r²SCAN run on monoclinic Bi2WO6 in C2/m, no. 12 finished: minimum first-shell distance around W = 1.781 Å, longest W bond length in the first coordination shell = 2.185 Å
r²SCAN run on tetragonal HfV2WO10 in P4, no. 75 (remark: doubtful: two programs disagree under PBEsol) finished: minimum first-shell distance around W = 1.759 Å